Formula; System; Theory; Remark; Maximum zone-center phonon frequency (no LO-TO splitting) [cm^-1]
ordered W₀.₅Mo₀.₅S₂; nanosheet, isotropic in-plane strain of +2.25%; DFT-PBEsol; without LO-TO splitting; 449